Mg4Sc5Rh [P4/mmm] by AM05 => calculated electronic band gap 0.00 eV
CaMgSb(100) surface [I4/mmm], 4.4 Å slab by HSE06 hybrid DFT => calculated electronic band gap 0.54 eV
AlB2N3 [Pm], S substituting for N (site 4 of 6), 1 in 36 by HSE06 hybrid DFT (remark: doubtful: it includes the strain energy of another functional's geometry) => energy of substitution 4.82 eV
GeBiSbTe4 [Cm] by SCAN+rVV10 (remark: doubtful: it includes the strain energy of another functional's geometry) => formation energy referenced to the R3m phases of GeSb2Te4 and GeBi2Te4 1.228 meV atom⁻¹